First-principles data

Q: What does r2SCAN+U give for Li4CrNbO6 (#5)?
A: The volume is 9.1 Å³/atom.

Q: What does r2SCAN give for DyRu2Ge2 (#139)?
A: The mean Bader basin volume (Dy) is 16.6 Å³, the mean Bader basin volume (Ru) is 18.9 Å³ and the mean Bader basin volume (Ge) is 16.7 Å³.

Task: estimate the r2SCAN result for BiMnS2Cl (#62).
Answer: elastic constant (C44) 30.9 GPa, elastic constant (C55) 26.0 GPa and elastic constant (C66) 24.2 GPa

Q: What does r2SCAN give for Ti4C2SbAs (#187)?
A: The electrons per atom (filled shells, Sb 5p) is 3.5, the band centre from the Fermi level (filled shells, Sb 5p) is -4.09 eV, the electrons per atom (filled shells, As 4s) is 1.6, the band centre from the Fermi level (filled shells, As 4s) is -11.24 eV, the electrons per atom (filled shells, As 4p) is 3.7 and the band centre from the Fermi level (filled shells, As 4p) is -3.36 eV.

Task: estimate the r2SCAN result for CaYPdAu (#216).
Answer: absorption of a small sphere in water (400 to 700 nm) 34 μm²/μm³ and absorption of a small sphere in water (700 to 1350 nm) 8.9 μm²/μm³

Task: estimate the r2SCAN result for Ba6Au3Ge (#11).
Answer: site moments (Ge) 0.03 μB

Task: estimate the r2SCAN result for CoPd2 (#12).
Answer: magnetisation 0.77 T and spin polarisation at Fermi level -66 %

Task: estimate the r2SCAN result for KNpO2(NO3)3 (#15).
Answer: bulk over shear modulus 3.16, longitudinal sound speed 2.41 km/s, transverse sound speed 1.14 km/s, mean sound speed 1.28 km/s, Debye temperature 157 K and minimum lattice thermal conductivity 0.44 W/(m K)